Crystal	Space group	System	Method	Result
TiNb15	Pm-3m	+2.4% biaxial strain in the (110) plane, other dimensions held	HSE06	electronic DOS in a window of about ±0.4 eV centered on the Fermi energy 1.251 states/eV per atom; total energy per atom referenced to zero strain 22.06 meV atom⁻¹; average in-plane stress (σxx + σyy)/2 (tensile > 0) 7.765 GPa
TaPb2	Fddd	-	vdW-DF-cx	electronic DOS in a window of about ±0.4 eV centered on the Fermi energy 0.541 states/eV per atom